Computed values

O vacancy in the vicinity of the a-SiO2/a-Hf0.5Zr0.5O2 interface, 0.3 Å into the amorphous Hf0.5Zr0.5O2 from interface 1, total charge 0, reaction: the O vacancy + H2 → 2 H on its cations by r²SCAN (remark: one path at one site in one model; the H2 is bound to the site; the reactants have a lower arrangement; not checked against measurements) -> energy of the reaction-path starting point relative to the neutral site and H2 at infinite separation 0.43 eV